compound	symmetry	case	method	density of states within about 0.4 eV of the Fermi level [states/eV per atom]
Ti2Ga	I4/mmm, #139	Ti_Ga⁰ center, supercell of 27 atoms	DFT (r2SCAN)	0.829
Yb5Si3	P63/mcm, #193	-	MS-PBEl	0.835
V7Pt	I4/mmm, #139	W_V center (next to 4 Pt and 10 V), site fraction 1/28	HISS	0.530
La6PtZn5	Cmmm	-	r2SCAN+rVV10	0.785